We ran LDA on type-A epitaxial IrSi2 on 3 × 10²⁰ cm⁻³ doped Si and found that its electron barrier is 0.0545 eV, its work of separation is 2.75 J/m², its Fermi level's depth in the slab's own bands is 0.00 eV, its log10 of the n-type contact resistivity is -9.36 Ω cm² and its log10 of the p-type contact resistivity is -8.66 Ω cm².
When BaMoO3 on AO-ended BaZrO3 at −1% strain, with Ti in its skin, Ir first is calculated with LDA, the electron barrier is 1.53 eV and the work of separation is 3.61 J/m².
When La on 3-plane ZnSe on Ge(110) is calculated with r2SCAN, the electron barrier is 0.117 eV.
We ran LDA on the GaP(110) surface with an overlayer of aluminum and found that its electron barrier is 1.92 eV, its log10 of the density of mid-gap states is 14.25 per eV and cm² and its work of separation is 2.21 J/m². Experiment gives Al on GaP a Schottky barrier for electrons of 1.06 eV (300 K, n-type; average where reported values spread).